Simulation summary

Bi4As2Se3 in P-3m1 by r2SCAN meta-GGA -> volume 29.7 Å³ per atom
NdSmTe<sub>3</sub> in Pnma by HSE06 hybrid DFT (remark: 4f levels left out) -> calculated band gap 0.41 eV
LiTiO<sub>2</sub> in I4<sub>1</sub>/amd by r2SCAN meta-GGA -> largest atomic moment 0.29 μB, magnetisation 0.00 T, size of the spin polarisation at Fermi level 0.00 %, lead of parallel spins over the best other order -5 meV per magnetic atom
Ga4GeSb2Se in I-42m, interstitial Co by the study of a defect (r²SCAN, against HSE06's band edges) -> defect's formation energy in mid-gap, under the growth that favours it 2.15 eV, interstitial's formation energy in mid-gap, from its element 1.47 eV
W<sub>15</sub>RhB<sub>16</sub> in C2, rhodium dissolved at low concentration by r2SCAN meta-GGA -> heat of solution of the dopant 0.26 eV, heat of solution of the dopant at saturation 0.76 eV, change of volume by one atom of the dopant -0.3 Å³, binding energy of the dopant with a vacancy 0.13 eV
BaSm2Se4 in Pnma by r²SCAN+rVV10 -> volume 29.8 Å³ per atom
Na<sub>2</sub>Zn<sub>2</sub>Mo<sub>2</sub>O<sub>9</sub> in P-3c1 by HSE06 hybrid DFT -> volume 11.9 Å³ per atom
MgNi<sub>3</sub>Si<sub>2</sub>(10-14) surface in P6<sub>3</sub>/mmc, ISPIN = 1 by r2SCAN meta-GGA -> work function 4.47 eV